| formula | symmetry | functional | ratio of absorption cross-section to particle volume for a small sphere suspended in water at wavelengths of 400 to 700 nm [μm²/μm³] | ratio of absorption cross-section to particle volume for a small sphere suspended in water at wavelengths of 700 to 1350 nm [μm²/μm³] |
|---|---|---|---|---|
| Ti2Ir6B | P4/mmm, #123 | r2SCAN | 5.5 | 2.8 |
| Sc2Pd | Pnma | r2SCAN | 20 | 6.2 |
| CoIr | P-6m2 | r2SCAN | 8.7 | 2.8 |
| Hf2Pd2Au2InAl | P-4m2 | r2SCAN | 19 | 6.1 |